First-principles data

HSE06 hybrid DFT predicts that a neutral Ga vacancy (5-fold site) in Y2AgCu4Ga3 (P-4m2) (30-atom cell, from the pure elements) (remark: doubtful: it includes the strain energy of another functional's geometry) has a formation enthalpy of 1.04 eV.
DFT (PBEsol) gives a neutral arsenic monovacancy (VAs) (next to 2 Ga and 2 In) in monoclinic In3GaAl2As6 (#8) (36-atom cell, μi = μi(pure element)) a formation enthalpy of 2.62 eV.
r²SCAN+D3(BJ)-ATM predicts that neutral indium on the aluminum site (InAl) (next to 3 P and 1 Sb) in rhombohedral InAlPSb (#160) (32-atom cell, μi = μi(pure element)) has a formation enthalpy of 0.06 eV.
r2SCAN meta-GGA gives neutral gallium on the scandium site (GaSc) in hexagonal MgScGa (#194) (36-atom cell, μi = μi(pure element)) a formation enthalpy of 1.90 eV.
r2SCAN meta-GGA gives neutral arsenic on the tellurium site (AsTe) (site 2 of 2) in triclinic Sc6GeAs2Te3 (#2) (36-atom cell, μi = μi(pure element)) a formation enthalpy of -0.16 eV.
r2SCAN meta-GGA gives neutral magnesium on the aluminum site (MgAl) in tetragonal NaMg2AlS4 (#121) (64-atom cell, μi = μi(pure element)) a formation enthalpy of 2.09 eV.
r2SCAN meta-GGA predicts that a neutral Sb-on-Ga antisite in GaAl2P2Sb (Imm2) (30-atom cell, from the pure elements) has a formation enthalpy of 2.27 eV.
r2SCAN meta-GGA predicts that a neutral carbon monovacancy (VC) (5-fold site) in orthorhombic RbC (#62) (Rb-rich limit, 32-atom supercell) has a formation enthalpy of 3.81 eV.
HSE06 hybrid DFT gives a neutral C vacancy in Zr3C2Sn (P63/mmc) (36-atom cell, from the pure elements) (remark: doubtful: it includes the strain energy of another functional's geometry) a formation enthalpy of 2.93 eV.
PET-OMat-S (machine-learned potential) gives a neutral gallium monovacancy (VGa) (site 5 of 6) in monoclinic In2Ga6AsSb7 (#8) (48-atom cell, μi = μi(pure element)) a formation enthalpy of 2.30 eV.
HSE06 hybrid DFT predicts that neutral titanium on the molybdenum site (TiMo) (next to 6 Mo and 2 Ti) in tetragonal TiMo8 (#139) (Ti-rich limit, 27-atom supercell) (remark: doubtful: it includes the strain energy of another functional's geometry) has a formation enthalpy of -0.21 eV.
HSE06 hybrid DFT predicts that a neutral Mo vacancy (site 2 of 2) in Rb2Mo3As3 (P-6m2) (32-atom cell, from the pure elements) (remark: doubtful: it includes the strain energy of another functional's geometry) has a formation enthalpy of 1.97 eV.